{"formula": "bare monoclinic HfO2(-111)", "case": "one impact of a neutral 25 eV C atom, incident along the normal, aimed at a point 0.1 Å from the highest Hf atom, on a line that passes 1.69 Å from O at the top and 0.10 Å from Hf 0.9 Å below the top, slab at 0 K, at the moment of the greatest force on the projectile", "xc": "RPBE on r²SCAN geometries", "remark": "not checked against measurements; one trajectory, not a mean", "potential energy U, with U = 0 for the slab at rest and the projectile infinitely far away [eV]": 22.56}